4H-silicon carbide, chlorine substituting for carbon (Cl_C), 4H polytype, charge +2, spin 1/2, on the hexagonal site of C, about Cs symmetry, nucleus: Si with 4 C at 1.89 to 1.91 Å and 1 Si at 2.63 Å, 2.63 Å from the atom with the most spin by PBEsol on HSE06 geometries → spin density integrated over the atom's Voronoi cell 0.044 electrons
zinc incorporated substitutionally at one lattice site 2.0 Å into ferromagnetic nickel from its (111) surface by rev-vdW-DF2 (remark: this method missed its lab check on pure metals) → E_sub (Zn from Zn(s), Ni to FM Ni(s)) -0.46 eV, segregation energy relative to the equivalent site 4.0 Å below the surface (negative if this site is favored) -0.07 eV